First-principles data

According to PBEsol, an atomically thin sheet of HfSe4Ti has a calculated ε(lowest unoccupied) − ε(highest occupied) of 0.000 eV.
According to PBE+D3(BJ), an atomically thin sheet of Cu2S2Se2W (Cmm2) (layer count 2) (remark: doubtful) has an electron affinity of 4.39 eV.
At the LDA level, a neutral C-site vacancy (VC) in CNNb2 (P-3m1) (biaxial ε_∥ = +2% on (0001), 36 atoms/cell) shows a DOS within ~0.4 eV of E_F of 0.443 states/eV per atom.
According to PBE, the (110) surface of PtAl (P4/mmm) (6.8 Å film) has a WF of 4.70 eV.